| crystal | symmetry | system | functional | remark | result |
|---|---|---|---|---|---|
| SrPS4 | P-1, triclinic | p-type carriers | HSE06 + spin-orbit coupling | - | (PF/τ)_max (300 K) 4.5 ×10¹⁰ W/(m K² s); (PF/τ)_max (600 K) 12 ×10¹⁰ W/(m K² s); (PF/τ)_max (900 K) 17 ×10¹⁰ W/(m K² s) |
| LiBeBO3 | P-1, triclinic | electron transport | r2SCAN + spin-orbit coupling | - | (PF/τ)_max (300 K) 3.5 ×10¹⁰ W/(m K² s); (PF/τ)_max (600 K) 11 ×10¹⁰ W/(m K² s); (PF/τ)_max (900 K) 21 ×10¹⁰ W/(m K² s) |
| CaCuScTe2Se | Cmcm, orthorhombic | p-type carriers | r2SCAN + spin-orbit coupling | The undoped crystal's own electrons and holes change the coefficient by 10 μV/K or more up to 10¹⁸ per cm³ at 600 K and up to 10¹⁹ at 900 K, and the second set's often at heavier doping and lower temperature too. Those values hang on the gap, and on giving electrons and holes the same relaxation time. r2SCAN usually makes a gap too narrow. HSE06 gives these bands a gap of 0.84 eV | maximum S²σ/τ at 300 K for abs(S) ≥ 100 μV/K 3.6 ×10¹⁰ W/(m K² s) |
| Sc2Ir5SiB2 | P4/mbm | electrons | HSE06 + spin-orbit coupling | - | (PF/τ)_max (300 K) 5.0 ×10¹⁰ W/(m K² s); (PF/τ)_max (600 K) 20 ×10¹⁰ W/(m K² s); (PF/τ)_max (900 K) 42 ×10¹⁰ W/(m K² s) |
| barium titanium oxide Ba3Ti2O7 | Fmm2, orthorhombic | electron transport | HSE06 + spin-orbit coupling | - | (PF/τ)_max (300 K) 10 ×10¹⁰ W/(m K² s); (PF/τ)_max (600 K) 22 ×10¹⁰ W/(m K² s); (PF/τ)_max (900 K) 34 ×10¹⁰ W/(m K² s) |
| TiSn9O20 | C2/m | electrons | r2SCAN + spin-orbit coupling | - | (PF/τ)_max (300 K) 2.1 ×10¹⁰ W/(m K² s); (PF/τ)_max (600 K) 5.8 ×10¹⁰ W/(m K² s); (PF/τ)_max (900 K) 9.6 ×10¹⁰ W/(m K² s) |
| cadmium palladium oxide CdPd3O4 | Pm-3n, cubic | electron transport | r2SCAN + spin-orbit coupling | The undoped crystal's own electrons and holes change the coefficient by 10 μV/K or more up to 10²¹ per cm³ at 300 K, up to 10²¹ at 600 K and up to 10²¹ at 900 K, and the second set's often at heavier doping and lower temperature too. Those values, of which some even have their sign reversed, hang on the overlap, and on giving electrons and holes the same relaxation time. r2SCAN can close a real gap | (PF/τ)_max (300 K) 10 ×10¹⁰ W/(m K² s); (PF/τ)_max (600 K) 10 ×10¹⁰ W/(m K² s); (PF/τ)_max (900 K) 6.2 ×10¹⁰ W/(m K² s) |
| BaSr2Si3O9 | P-1, triclinic | electron transport | r2SCAN + spin-orbit coupling | - | (PF/τ)_max (300 K) 2.8 ×10¹⁰ W/(m K² s); (PF/τ)_max (600 K) 7.6 ×10¹⁰ W/(m K² s); (PF/τ)_max (900 K) 14 ×10¹⁰ W/(m K² s) |
| C40 CrSi2 | - | p-type carriers | HSE06 + spin-orbit coupling | - | (PF/τ)_max (300 K) 15 ×10¹⁰ W/(m K² s); (PF/τ)_max (600 K) 39 ×10¹⁰ W/(m K² s); (PF/τ)_max (900 K) 59 ×10¹⁰ W/(m K² s) |
| Cs2NaAsO4 | P2_1/m, monoclinic | p-type carriers | r2SCAN + spin-orbit coupling | The holes are so heavy that they may hop rather than move in bands, which the calculation assumes | (PF/τ)_max (300 K) 11 ×10¹⁰ W/(m K² s); (PF/τ)_max (600 K) 14 ×10¹⁰ W/(m K² s); (PF/τ)_max (900 K) 13 ×10¹⁰ W/(m K² s) |
| KCd(NO2)3 | R3, rhombohedral | p-type carriers | r2SCAN + spin-orbit coupling | - | (PF/τ)_max (300 K) 26 ×10¹⁰ W/(m K² s); (PF/τ)_max (600 K) 45 ×10¹⁰ W/(m K² s); (PF/τ)_max (900 K) 58 ×10¹⁰ W/(m K² s) |
| BaAg2GeSe2S2 | C2, monoclinic | electron transport | r2SCAN + spin-orbit coupling | The undoped crystal's own electrons and holes change the coefficient by 10 μV/K or more up to 10¹⁸ per cm³ at 900 K, and the second set's often at heavier doping and lower temperature too. Those values hang on the gap, and on giving electrons and holes the same relaxation time. r2SCAN usually makes a gap too narrow. HSE06 gives these bands a gap of 1.29 eV | maximum S²σ/τ at 600 K for abs(S) ≥ 100 μV/K 14 ×10¹⁰ W/(m K² s) |
| BaCu2GeSeS3 | P1 | electrons | r2SCAN + spin-orbit coupling | The undoped crystal's own electrons and holes change the coefficient by 10 μV/K or more up to 10¹⁸ per cm³ at 900 K, and the second set's often at heavier doping and lower temperature too. Those values hang on the gap, and on giving electrons and holes the same relaxation time. r2SCAN usually makes a gap too narrow. HSE06 gives these bands a gap of 1.60 eV | (PF/τ)_max (300 K) 2.8 ×10¹⁰ W/(m K² s); (PF/τ)_max (600 K) 7.5 ×10¹⁰ W/(m K² s); (PF/τ)_max (900 K) 13 ×10¹⁰ W/(m K² s) |
| silver zinc indium telluride AgZnInTe3 | Cm, monoclinic | p-type carriers | HSE06 + spin-orbit coupling | - | maximum S²σ/τ at 300 K for abs(S) ≥ 100 μV/K 5.1 ×10¹⁰ W/(m K² s) |
| arsenopyrite-type RhSb2 | - | p-type carriers | r2SCAN + spin-orbit coupling | The undoped crystal's own electrons and holes change the coefficient by 10 μV/K or more up to 10¹⁹ per cm³ at 300 K, up to 10²⁰ at 600 K and up to 10²⁰ at 900 K, and the second set's often at heavier doping and lower temperature too. Those values, of which some even have their sign reversed, hang on the gap, and on giving electrons and holes the same relaxation time. HSE06 gives these bands a gap of 0.14 eV | maximum S²σ/τ at 300 K for abs(S) ≥ 100 μV/K 11 ×10¹⁰ W/(m K² s) |
| Ba2P7Br | P2_1/m, monoclinic | electron transport | r2SCAN + spin-orbit coupling | - | maximum S²σ/τ at 300 K for abs(S) ≥ 100 μV/K 8.0 ×10¹⁰ W/(m K² s) |
| magnesium zirconium oxide Mg6ZrO8 | Fm-3m, cubic | p-type carriers | r2SCAN + spin-orbit coupling | - | (PF/τ)_max (300 K) 37 ×10¹⁰ W/(m K² s); (PF/τ)_max (600 K) 49 ×10¹⁰ W/(m K² s); (PF/τ)_max (900 K) 50 ×10¹⁰ W/(m K² s) |
| tetragonal perovskite SrHfO3 | - | electron transport | r2SCAN + spin-orbit coupling | - | maximum S²σ/τ at 300 K for abs(S) ≥ 100 μV/K 6.2 ×10¹⁰ W/(m K² s); maximum S²σ/τ at 600 K for abs(S) ≥ 100 μV/K 26 ×10¹⁰ W/(m K² s) |
| barium niobium oxide Ba5Nb4O15 | P-3m1, trigonal | p-type carriers | r2SCAN + spin-orbit coupling | The holes are so heavy that they may hop rather than move in bands, which the calculation assumes | (PF/τ)_max (300 K) 16 ×10¹⁰ W/(m K² s); (PF/τ)_max (600 K) 23 ×10¹⁰ W/(m K² s); (PF/τ)_max (900 K) 25 ×10¹⁰ W/(m K² s) |
| potassium oxide K2O2 | Cmce, orthorhombic | electron transport | r2SCAN + spin-orbit coupling | - | (PF/τ)_max (300 K) 9.2 ×10¹⁰ W/(m K² s); (PF/τ)_max (600 K) 24 ×10¹⁰ W/(m K² s); (PF/τ)_max (900 K) 38 ×10¹⁰ W/(m K² s) |
| Cs6OCl4 | R-3c, rhombohedral | p-type carriers | r2SCAN + spin-orbit coupling | The holes are so heavy that they may hop rather than move in bands, which the calculation assumes | (PF/τ)_max (300 K) 3.6 ×10¹⁰ W/(m K² s); (PF/τ)_max (600 K) 2.1 ×10¹⁰ W/(m K² s); (PF/τ)_max (900 K) 1.4 ×10¹⁰ W/(m K² s) |
| orthorhombic BaGeO3 | - | p-type carriers | r2SCAN + spin-orbit coupling | The holes are so heavy that they may hop rather than move in bands, which the calculation assumes | (PF/τ)_max (300 K) 15 ×10¹⁰ W/(m K² s); (PF/τ)_max (600 K) 16 ×10¹⁰ W/(m K² s); (PF/τ)_max (900 K) 15 ×10¹⁰ W/(m K² s) |
| chopinite Mg3(PO4)2 | - | p-type carriers | HSE06 + spin-orbit coupling | The holes are so heavy that they may hop rather than move in bands, which the calculation assumes | (PF/τ)_max (300 K) 15 ×10¹⁰ W/(m K² s); (PF/τ)_max (600 K) 18 ×10¹⁰ W/(m K² s); (PF/τ)_max (900 K) 18 ×10¹⁰ W/(m K² s) |
| barium yttrium gold oxide Ba2YAuO6 | Fm-3m, cubic | electron transport | r2SCAN + spin-orbit coupling | - | (PF/τ)_max (300 K) 36 ×10¹⁰ W/(m K² s); (PF/τ)_max (600 K) 78 ×10¹⁰ W/(m K² s); (PF/τ)_max (900 K) 110 ×10¹⁰ W/(m K² s) |
| BaLaCuSeS2 | Cmcm, orthorhombic | p-type carriers | r2SCAN + spin-orbit coupling | - | (PF/τ)_max (300 K) 8.5 ×10¹⁰ W/(m K² s); (PF/τ)_max (600 K) 20 ×10¹⁰ W/(m K² s); (PF/τ)_max (900 K) 27 ×10¹⁰ W/(m K² s) |
| RbOH·H2O | Cmc21 | electrons | HSE06 + spin-orbit coupling | - | (PF/τ)_max (300 K) 2.8 ×10¹⁰ W/(m K² s); (PF/τ)_max (600 K) 7.8 ×10¹⁰ W/(m K² s); (PF/τ)_max (900 K) 14 ×10¹⁰ W/(m K² s) |
| ZnTi(SO4)3 | R3c, rhombohedral | p-type carriers | r2SCAN + spin-orbit coupling | The holes are so heavy that they may hop rather than move in bands, which the calculation assumes | (PF/τ)_max (300 K) 4.6 ×10¹⁰ W/(m K² s); (PF/τ)_max (600 K) 5.2 ×10¹⁰ W/(m K² s); (PF/τ)_max (900 K) 4.9 ×10¹⁰ W/(m K² s) |
| calcium tantalum oxide Ca5Ta4O15 | P-3m1, trigonal | electron transport | r2SCAN + spin-orbit coupling | - | (PF/τ)_max (300 K) 8.0 ×10¹⁰ W/(m K² s); (PF/τ)_max (600 K) 23 ×10¹⁰ W/(m K² s); (PF/τ)_max (900 K) 37 ×10¹⁰ W/(m K² s) |
| thallium neodymium sulfide TlNdS2 | R-3m, rhombohedral | p-type carriers | r2SCAN + spin-orbit coupling | - | maximum S²σ/τ at 600 K for abs(S) ≥ 100 μV/K 7.2 ×10¹⁰ W/(m K² s); maximum S²σ/τ at 900 K for abs(S) ≥ 100 μV/K 15 ×10¹⁰ W/(m K² s) |
| Sr2CaP4 | Fdd2 | electrons | HSE06 + spin-orbit coupling | - | (PF/τ)_max (300 K) 11 ×10¹⁰ W/(m K² s); (PF/τ)_max (600 K) 28 ×10¹⁰ W/(m K² s); (PF/τ)_max (900 K) 41 ×10¹⁰ W/(m K² s) |
| Mg2Si2As3P | C2, monoclinic | p-type carriers | HSE06 + spin-orbit coupling | - | (PF/τ)_max (300 K) 18 ×10¹⁰ W/(m K² s); (PF/τ)_max (600 K) 43 ×10¹⁰ W/(m K² s); (PF/τ)_max (900 K) 59 ×10¹⁰ W/(m K² s) |
| sodium zirconium selenide Na2ZrSe3 | C2/m, monoclinic | p-type carriers | HSE06 + spin-orbit coupling | - | (PF/τ)_max (300 K) 5.0 ×10¹⁰ W/(m K² s); (PF/τ)_max (600 K) 16 ×10¹⁰ W/(m K² s); (PF/τ)_max (900 K) 29 ×10¹⁰ W/(m K² s) |